LAK on r2SCAN geometries run on Se-doped InSb (F-43m, 9.0×10²⁰ cm⁻³, 6.25% of Sb sites substituted), without spin-orbit coupling, r2SCAN+rVV10 cell size and shape kept as before doping, periodically spaced neutral dopants (remark: the same calculation in HSE06 missed its lab check) finished: rise of the absorption edge (undoped host with as many electrons in rigid bands) = 1.071 eV, optical effective mass (undoped host with as many electrons in rigid bands) = 0.210 m_e, unscreened plasma energy (undoped host with as many electrons in rigid bands) = 2.43 eV